bare Cu(111), bis(diethylamino)silane adsorbed on a full inhibitor layer of aniline (bound by aniline → C6H6N* + ½ H2; 5.4 per nm²), 1.48 nm² cell, gas at 10 Pa; transition-state theory on r²SCAN+rVV10 (remark: not checked against measurements; with estimated vibrations); log10 of the equilibrium fractional coverage by the intact molecule, ignoring reactions (250 °C): -10.6
disordered RuO2 layer on Ru(0001), with 3.8 OH per nm² (a model of ruthenium's native oxide), MoCl5 adsorbed on a full inhibitor layer of acetylacetone (enol) (bound by Hacac + OH* → C5H7O2* + H2O; 2.5 per nm²), 1.57 nm² cell, gas at 10 Pa; transition-state theory on rev-vdW-DF2//r²SCAN+rVV10 (remark: not checked against measurements; its electronic state is in doubt; one patch of a glass that a learned potential made; with estimated vibrations); log10 of the equilibrium fractional coverage by the intact molecule, ignoring reactions (400 °C): -3.6